low-density amorphous InGaZnO4 (4.75 g/cm³), H atom (neighbours Ga at 1.59 Å (which has 3 O), Ga at 2.18 Å (4 O), In at 2.37 Å (5 O); nearest O at 2.50 and 2.73 Å) at an O vacancy holding one H (charge -1; as H on metal; the missing O was bonded to 1 In, 2 Ga and 1 Zn; nearest metals Ga at 1.9 Å, Ga at 2.2 Å, In at 2.3 Å, Ga at 2.9 Å and Zn at 3.0 Å) / r2SCAN (remark: such values missed their lab check, which had only other elements; a learned potential made the glass; metals trap two of the electrons, and in HSE06 such forms are almost never as stable as charge +1) / ²H quadrupole coupling constant C_Q: 0.075 MHz / quadrupolar asymmetry parameter ηQ: 0.23
In-Ga-Zn oxide (amorphous, 2:2:1 metal atomic ratio), H atom (of a hydroxyl; nearest O at 0.986 and 1.70 Å; its O has Zn at 1.99 Å (which has 4 O), In at 2.15 Å (6 O)) at interstitial H (charge +1; as a hydroxyl; nearest metals Zn at 2.3 Å, Zn at 2.5 Å, In at 2.7 Å, Ga at 2.9 Å and Ga at 3.0 Å) / r2SCAN (remark: such values missed their lab check, which had only other elements; a learned potential made the glass; includes a lasting rearrangement of the glass) / ²H quadrupole coupling constant C_Q: 0.227 MHz / quadrupolar asymmetry parameter ηQ: 0.01
In-Ga-Zn oxide (amorphous, 1:3:6 metal atomic ratio), H atom (neighbours Ga at 1.57 Å (which has 3 O), In at 2.44 Å (5 O); nearest O at 2.53 and 2.70 Å) at interstitial H (charge -1; as H on metal; nearest metals Ga at 1.6 Å, In at 2.4 Å, Zn at 2.9 Å, Ga at 2.9 Å and Ga at 3.0 Å) / r2SCAN (remark: such values missed their lab check, which had only other elements; a learned potential made the glass; usually not the lowest form at this charge) / ²H quadrupole coupling constant C_Q: 0.077 MHz / quadrupolar asymmetry parameter ηQ: 0.05
amorphous In-Ga-Zn oxide (In:Ga:Zn = 2:1:1), H atom (of a hydroxyl; nearest O at 0.967 and 2.04 Å; its O has Zn at 2.11 Å (which has 4 O), In at 2.22 Å (4 O), In at 2.26 Å (7 O)) at interstitial H (charge -1; as a hydroxyl; nearest metals Ga at 2.4 Å, In at 2.5 Å, In at 2.6 Å, Zn at 2.7 Å and In at 3.0 Å) / r2SCAN (remark: such values missed their lab check, which had only other elements; a learned potential made the glass; it may ionize in a larger cell; metals trap two of the electrons, and in HSE06 such forms are almost never as stable as charge +1) / ²H quadrupole coupling constant C_Q: 0.288 MHz / quadrupolar asymmetry parameter ηQ: 0.04
In-Ga-Zn oxide (amorphous, 4:2:3 metal atomic ratio), H atom (neighbours In at 1.89 Å (which has 4 O), In at 1.90 Å (5 O); nearest O at 2.60 and 2.81 Å) at an O vacancy holding one H (charge +1; as H on metal; the missing O was bonded to 3 In and 1 Zn; nearest metals In at 2.1 Å, In at 2.3 Å, Zn at 2.4 Å, In at 2.7 Å and Zn at 3.1 Å) / LAK on r²SCAN geometries (remark: such values missed their lab check, which had only other elements; a learned potential made the glass) / ²H quadrupole coupling constant C_Q: 0.071 MHz / quadrupolar asymmetry parameter ηQ: 0.09
In-Ga-Zn oxide (amorphous, 1:1:2 metal atomic ratio), H atom (neighbours Zn at 1.67 Å (which has 3 O), Zn at 1.70 Å (4 O); nearest O at 2.74 and 2.75 Å) at an O vacancy holding one H (charge +1; as H on metal; the missing O was bonded to 1 In and 2 Zn; nearest metals Zn at 1.8 Å, Zn at 1.9 Å, In at 2.8 Å, Zn at 2.8 Å and Zn at 3.3 Å) / r2SCAN (remark: such values missed their lab check, which had only other elements; a learned potential made the glass; the sign means little, as η is near 1) / ²H quadrupole coupling constant C_Q: -0.041 MHz / quadrupolar asymmetry parameter ηQ: 0.93
In-Ga-Zn oxide (amorphous, 1:3:2 metal atomic ratio), H atom (neighbours Zn at 1.86 Å (which has 3 O), In at 1.89 Å (5 O); nearest O at 2.38 and 2.48 Å) at an O vacancy holding one H (charge -1; as H on metal; the missing O was bonded to 1 In, 1 Ga and 2 Zn; nearest metals Zn at 1.4 Å, Ga at 1.6 Å, Zn at 2.3 Å, In at 2.4 Å and Ga at 3.4 Å) / r2SCAN (remark: such values missed their lab check, which had only other elements; a learned potential made the glass; it may ionize in a larger cell; metals trap two of the electrons, and in HSE06 such forms are almost never as stable as charge +1) / ²H quadrupole coupling constant C_Q: 0.042 MHz / quadrupolar asymmetry parameter ηQ: 0.15
In-Ga-Zn oxide (amorphous, 3:1:2 metal atomic ratio), H atom (neighbours In at 1.94 Å (which has 4 O), In at 2.02 Å (4 O), In at 2.15 Å (5 O); nearest O at 2.46 and 2.76 Å) at an O vacancy holding two H (charge 0; as two H on metals; the missing O was bonded to 4 In; nearest metals In at 1.9 Å, In at 2.2 Å, In at 2.4 Å, In at 2.4 Å and Ga at 3.4 Å) / HSE06 on r²SCAN geometries (remark: such values missed their lab check, which had only other elements; a learned potential made the glass) / ²H quadrupole coupling constant C_Q: 0.043 MHz / quadrupolar asymmetry parameter ηQ: 0.74